Simulation summary

* low-density a-InGaZnO4 (ρ = 4.75 g/cm³), Zn atom (bonded to 4 O; 2.94 Å from the defect) at an O vacancy holding one H (charge -1; as H on metal; the missing O was bonded to 1 In and 2 Ga; nearest metals Ga at 1.6 Å, Ga at 1.8 Å, In at 2.3 Å, Zn at 3.2 Å and Zn at 3.2 Å): LAK on r²SCAN geometries (remark: such values missed their lab check; a learned potential made the glass; metals trap two of the electrons, and in HSE06 such forms are almost never as stable as charge +1; the sign means little, as η is near 1) quadrupole coupling C_Q of ⁶⁷Zn 27.1 MHz
* Ru(0001) with 4.0 F/nm² on the terrace, etch step *RuO + *F → RuOF(g) (the Ru is an adatom, and takes F from the terrace), surface area of 1.01 nm² per cell: r²SCAN+rVV10 (remark: not checked against measurements; a higher saddle may lie on the way; the open-shell product is less sure) overall barrier (largest rise from any state to a later one, desorption included) 4.63 eV
* OH-terminated SiO2(101) (α-cristobalite, single silanols, 4.9 OH nm⁻²), etch step (*NH)2(*O)SiF + HF(g) → (*NH)2SiF2 + *OH (HF breaking the Si-O back bond; NH in place of two of the site's O neighbours), simulation cell of 1.63 nm²: r²SCAN+rVV10 (remark: charges from the smooth valence density) Bader charge of the reacting O atom at the transition state -1.57 e, Bader charge of the reacting Si atom at the transition state 3.19 e, Bader charge of the reacting F atom at the transition state -0.80 e, Bader charge of the reacting H atom at the transition state 0.69 e
* monoclinic HfO2 [No. 14], interstitial silver atom (Ag(i)), ground-state configuration along the migration path: DFT-PBEsol (remark: a rival form or path lies close; not checked against measurements) relaxation volume (charge +1, Fermi level at the valence band top) 11.0 Å³, relaxation volume (charge +1, Fermi level at the conduction band bottom) 12.5 Å³